DFT results

- dissociation of adsorbed MoOCl3 into adsorbed MoOCl2 and Cl on O-precovered Mo(110) (10.7 O atoms per nm²), 1.12 nm² cell: rev-vdW-DF2 (remark: this method missed its lab check on clean surfaces' barriers; the layer rearranges into a higher form than its reference, and a lower one may exist; an adsorbed state may be short-lived; it may split as it lands; a ligand has nearly left the adsorbed molecule; the layer has a lower arrangement that the search missed) forward activation barrier from the adsorbed reactant 0.39 eV